Cd₂Mg₂Se₃Te (Cm, #8) by revM06 (remark: doubtful: it includes the strain energy of another functional's geometry) => energy difference ΔE with respect to the C2 ordered configuration 1.639 meV/atom
Pb4Sn2S3Se3 (Cm), -1.5% biaxial strain in the (100) plane by DFT-LDA => ΔE vs. the undeformed cell 2.921 meV/atom, average of the two in-plane principal stresses (tension taken as positive) -1.183 GPa